Calculated properties

formula; symmetry; system; functional; remark; result
BiNi2GaO6; #146; -; PBEsol+DMFT; -; "largest lasting moment of a d shell in the paramagnet 1.750 μB; largest instantaneous moment of a d shell 1.838 μB"
Y3ScGa4O12; #6; with the lattice vectors of Y3ScAl4O12; PBEsol; -; bulk modulus 268 GPa
Zr3TiC2Ge2; #156; -; PET-MAD-S 1.6 (machine-learned potential); without LO-TO splitting; highest zone-center phonon frequency 586 cm⁻¹
Cu4SiGeS6; #1; -; GW (G0W0 from r2SCAN); -; calculated smallest direct gap 1.162 eV
In2AlSb3; I4/mmm; -; PBEsol; -; density of states within about 0.2 eV of the Fermi level 0.576 states/eV per atom
CdHgS2; #8; -; HSE06; -; calculated band gap 1.1 eV
VRe; #74; -; RPA@r2SCAN; -; formation energy -0.3 eV per atom
In5Ga3Se8; Pm; -; GW (G0W0 from PBEsol); -; calculated band gap 1.0 eV
Ta5W3; Im-3m; -; PET-OMat-S (machine-learned potential); -; lowest optical phonon at the zone centre (negative if imaginary) 113.9 cm⁻¹
fluorite-type AuGa2; -; -; LDA; -; "density of states within about 0.2 eV of the Fermi level 0.313 states/eV per atom; mean Fermi velocity 11.15 10⁵ m/s"
Ag3TeO3F3; #146; -; HSE06; doubtful: it relaxed to a cell whose proportions differ from the given one's by over 8%; calculated smallest direct gap 1.896 eV
SnSi5N8; F-43m; -; SevenNet-0+D3(BJ) (machine-learned potential); -; "Vickers hardness (empirical estimate) 21.94 GPa; longitudinal speed of sound in a polycrystal 10.26 km/s; transverse speed of sound in a polycrystal 5.525 km/s; elastic Debye temperature 874.8 K"